Task: estimate the hybrid DFT (HSE06) result for Ca$_{2}$LiOSb (space group P4/mmm).
Answer: calculated minimum direct band gap 0.968 eV

Q: What does hybrid DFT (HSE06) give for Ge3Si6C (space group Cm) (+3% uniaxial strain along [001], other dimensions held)?
A: The calculated minimum direct band gap is 0.984 eV, the strain energy per atom is 11.43 meV atom⁻¹ and the uniaxial stress (tension positive) is 6.373 GPa.